Computed values

According to HSE06 hybrid DFT, clinobarylite (BaBe₂Si₂O₇) has an ε∞ of 2.84, a RI of 1.69, a double refraction of 0.011, a reflectance R (hν < Eg) of 0.065 and an electronic contribution to the polarizability of 12.2 Å³ per formula unit. In experiments on BaBe2Si2O7 (barylite), the size of the birefringence is 0.013 (single crystal). In experiments on BaBe2Si2O7 (barylite, orthorhombic), the refractive index is 1.7 (at 589 nm, single value).

At the r2SCAN meta-GGA level, Sr₂EuCu₂GaO₇ in Ima2, #46 shows a strontium phonon band centre of 134 1/cm, a europium phonon band centre of 135 1/cm, a copper phonon band centre of 221 1/cm, a gallium phonon band centre of 246 1/cm and an oxygen phonon band centre of 380 1/cm.

At the r2SCAN meta-GGA level, BaMgP₂O₇ in P2₁/c, #14 shows a formation energy per atom of -2.91 eV atom⁻¹.

According to r2SCAN meta-GGA, La₆BiO₁₂ in R3̄, #148 has a magnetisation μ0M of 0.037 T and a degree of spin polarisation at the Fermi energy of -99 %.